First-principles data

At the r²SCAN+rVV10 level, a free-standing (100) slab of polar orthorhombic (Pca21) HfO2 with 6 cation layers (polar c direction, nothing adsorbed, each 51 Å² 1×2 cell with 1 O vacancy and 1 Ba in place of Hf, Ba in the second cation plane from the top) (remark: not checked against measurements; includes a lasting rearrangement of the host) shows a mean effective co-ordination number of barium of 7.2, an average Ba–ligand distance in the first coordination shell of 2.618 Å, a mean Bader charge qB of barium of 1.55 e, a shortest Ba–V_O distance of 1.46 Å and an average bond vector change in regions remote from the dopants of 0.03 Å.